First-principles data

Sr₂Ni₇P₄ in Pmn2₁ / r²SCAN / average Bader charge of Sr: 1.37 e / average Bader charge of Ni: 0.02 e / average Bader charge of P: -0.72 e